Simulation summary

Q: What does PBE0-1/3 give for SO2 (space group I41/amd) (remark: doubtful: it includes the strain energy of another functional's geometry)?
A: The energy difference ΔE with respect to the Aea2 phase is 1501 meV atom⁻¹.